Calculated properties

monolayer Ga₂O₃ in the α-In₂Se₃ structure, concerted switching at fixed lattice vectors, initial configuration with the CN = 4 metal below and the CN = 6 metal above, s the path length through all atomic coordinates | r2SCAN+rVV10 (remark: not checked against measurements) | central-anion displacement above the metal mid-height at s = 1.87 Å: 0.00 Å